Formula  Case  Theory  Remark  Result
a-In–Ga–Zn–O with cation ratio In:Ga:Zn = 2:2:1  Ga atom (bonded to 4 O; 2.32 Å from the defect) at interstitial H (charge +1; as a hydroxyl; nearest metals Ga at 2.3 Å, Ga at 2.5 Å, Ga at 2.6 Å, In at 2.7 Å and In at 3.5 Å)  LAK on r2SCAN geometries  such values missed their lab check; a learned potential made the glass; includes a lasting rearrangement of the glass  quadrupole coupling C_Q of ⁷¹Ga 14.4 MHz
amorphous InGaZnO4  Ga atom (bonded to 5 O; 3.66 Å from the defect) at an O vacancy (charge +2; the missing O was bonded to 1 In, 1 Ga and 1 Zn; nearest metals In at 2.1 Å, Zn at 2.2 Å, Ga at 2.4 Å, Zn at 2.9 Å and Zn at 3.0 Å)  r²SCAN  such values missed their lab check; a learned potential made the glass; the sign means little, as η is near 1  quadrupole coupling C_Q of ⁷¹Ga -17.0 MHz; field-gradient asymmetry η 0.90
amorphous In-Ga-O with In:Ga = 1:5  Ga atom (bonded to 4 O; to 5 O without the defect; 2.13 Å from the defect) at an O vacancy (charge 0; the missing O was bonded to 3 Ga; nearest metals Ga at 1.5 Å, Ga at 1.8 Å, Ga at 2.1 Å, Ga at 3.2 Å and Ga at 3.5 Å)  r²SCAN  such values missed their lab check; a learned potential made the glass  quadrupole coupling C_Q of ⁷¹Ga -20.1 MHz; field-gradient asymmetry η 0.69
amorphous In-Ga-O with In:Ga = 1:1  Ga atom (bonded to 4 O; 3.30 Å from the defect) at an O vacancy (charge 0; the missing O was bonded to 3 Ga; nearest metals Ga at 1.5 Å, Ga at 1.7 Å, Ga at 2.5 Å, In at 3.0 Å and Ga at 3.3 Å)  LAK on r2SCAN geometries  such values missed their lab check; a learned potential made the glass  quadrupole coupling C_Q of ⁷¹Ga 12.9 MHz
amorphous Ga-Zn oxide (Ga:Zn = 1:1)  Ga atom (bonded to 5 O; 3.73 Å from the defect) at an O vacancy (charge 0; the missing O was bonded to 1 Ga and 3 Zn; nearest metals Ga at 1.6 Å, Zn at 1.8 Å, Zn at 2.5 Å, Zn at 2.7 Å and Ga at 3.6 Å)  r²SCAN  such values missed their lab check; a learned potential made the glass  quadrupole coupling C_Q of ⁷¹Ga 13.7 MHz; field-gradient asymmetry η 0.71
a-In–Ga–Zn–O with cation ratio In:Ga:Zn = 1:3:6  Ga atom (with a share of the trapped electrons; neighbours O at 1.80, 1.81 and 1.83 Å; nearest metal Zn at 3.08 Å; 2.48 Å from the defect) at an O vacancy (charge 0; the missing O was bonded to 1 Ga and 3 Zn; nearest metals Zn at 1.4 Å, Zn at 1.6 Å, Zn at 2.0 Å, Ga at 2.5 Å and Zn at 2.9 Å)  HSE06 on r2SCAN geometries  such values missed their lab check; a learned potential made the glass  quadrupole coupling C_Q of ⁷¹Ga 58.2 MHz; field-gradient asymmetry η 0.27
amorphous Ga2O3  Ga atom (bonded to 4 O and 1 H; to 5 O without the defect; 1.86 Å from the defect) at an O vacancy holding one H (charge -1; as H on metal; the missing O was bonded to 4 Ga; nearest metals Ga at 1.9 Å, Ga at 2.1 Å, Ga at 2.2 Å, Ga at 2.3 Å and Ga at 3.2 Å)  r²SCAN  such values missed their lab check; a learned potential made the glass; metals trap two of the electrons, and in HSE06 such forms are almost never as stable as charge +1; the sign means little, as η is near 1  quadrupole coupling C_Q of ⁷¹Ga 7.8 MHz; field-gradient asymmetry η 0.95
a-In–Ga–Zn–O with cation ratio In:Ga:Zn = 5:1:6  Ga atom (bonded to 4 O; 2.67 Å from the defect) at an O vacancy (charge +2; the missing O was bonded to 1 In, 1 Ga and 1 Zn; nearest metals Zn at 2.4 Å, Ga at 2.7 Å, In at 2.8 Å, Zn at 3.2 Å and Zn at 3.3 Å)  HSE06 on r2SCAN geometries  such values missed their lab check; a learned potential made the glass  quadrupole coupling C_Q of ⁷¹Ga 33.4 MHz
a-In–Ga–Zn–O with cation ratio In:Ga:Zn = 1:3:2  Ga atom (bonded to 4 O at 1.82 to 1.89 Å) (the 2nd highest in coupling of 3 such), quenched sample no. 1, free of defects  LAK on r2SCAN geometries  such values missed their lab check; a learned potential made the glass  quadrupole coupling C_Q of ⁷¹Ga 19.5 MHz
a-In–Ga–Zn–O with cation ratio In:Ga:Zn = 2:1:2  Ga atom (bonded to 4 O; to 5 O without the defect; 2.42 Å from the defect) at interstitial H (charge +1; as a hydroxyl; nearest metals Ga at 2.4 Å, In at 2.4 Å, In at 2.7 Å, Zn at 2.8 Å and Zn at 3.0 Å)  r²SCAN  such values missed their lab check; a learned potential made the glass  quadrupole coupling C_Q of ⁷¹Ga 18.6 MHz; field-gradient asymmetry η 0.24
a-In–Ga–Zn–O with cation ratio In:Ga:Zn = 1:4:1  Ga atom (bonded to 4 O; 3.63 Å from the defect) at an O vacancy (charge 0; the missing O was bonded to 1 In and 2 Ga; nearest metals Ga at 1.3 Å, Ga at 1.6 Å, In at 2.2 Å, In at 3.4 Å and Ga at 3.4 Å)  r²SCAN  such values missed their lab check; a learned potential made the glass  quadrupole coupling C_Q of ⁷¹Ga 13.4 MHz; field-gradient asymmetry η 0.57
amorphous In-Ga-Zn oxide (In:Ga:Zn = 4:2:3)  Ga atom (bonded to 5 O; 3.57 Å from the defect) at interstitial H (charge -1; as a hydroxyl; nearest metals Ga at 2.2 Å, Zn at 2.2 Å, Ga at 2.5 Å, Zn at 2.6 Å and In at 3.1 Å)  LAK on r2SCAN geometries  such values missed their lab check; a learned potential made the glass; metals trap two of the electrons, and in HSE06 such forms are almost never as stable as charge +1; includes a lasting rearrangement of the glass  quadrupole coupling C_Q of ⁷¹Ga -11.4 MHz
amorphous Ga-Zn oxide (Ga:Zn = 2:1)  Ga atom (bonded to 4 O at 1.80 to 1.87 Å) (the higher in coupling of 2 such), defect-free, quenched sample 1  r²SCAN  such values missed their lab check; a learned potential made the glass  quadrupole coupling C_Q of ⁷¹Ga 16.3 MHz; field-gradient asymmetry η 0.80
a-In–Ga–Zn–O with cation ratio In:Ga:Zn = 2:1:1  Ga atom (neighbours O at 1.83, 1.86 and 1.95 Å; H at 1.57 Å; nearest metal In at 3.02 Å; 1.57 Å from the defect) at interstitial H (charge -1; as H on metal; nearest metals Ga at 1.6 Å, Zn at 2.4 Å, In at 2.7 Å, In at 3.3 Å and In at 3.3 Å)  HSE06 on r2SCAN geometries  such values missed their lab check; a learned potential made the glass; usually not the lowest form at this charge  quadrupole coupling C_Q of ⁷¹Ga -28.5 MHz; field-gradient asymmetry η 0.74
amorphous Ga-Zn oxide (Ga:Zn = 5:1)  Ga atom (bonded to 5 O; 3.90 Å from the defect) at an O vacancy (charge 0; the missing O was bonded to 2 Ga and 2 Zn; nearest metals Ga at 1.5 Å, Ga at 1.7 Å, Zn at 2.5 Å, Zn at 2.6 Å and Ga at 3.3 Å)  LAK on r2SCAN geometries  such values missed their lab check; a learned potential made the glass; the sign means little, as η is near 1  quadrupole coupling C_Q of ⁷¹Ga -10.3 MHz
a-In–Ga–Zn–O with cation ratio In:Ga:Zn = 1:2:1  Ga atom (bonded to 4 O; 2.69 Å from the defect) at interstitial H (charge +1; as a hydroxyl; nearest metals Ga at 2.4 Å, Ga at 2.4 Å, Zn at 2.4 Å, Ga at 2.7 Å and Zn at 2.9 Å)  HSE06 on r2SCAN geometries  such values missed their lab check; a learned potential made the glass  quadrupole coupling C_Q of ⁷¹Ga -7.1 MHz